{"compound": "MgZn5O6", "space_group": "P-3m1", "system": "at 12 GPa", "method": "HSE06", "volume [Å3/atom]": 9}
{"compound": "PbBiVO5", "space_group": "P-1", "system": "at 10 GPa", "method": "r2SCAN", "volume [Å3/atom]": 13}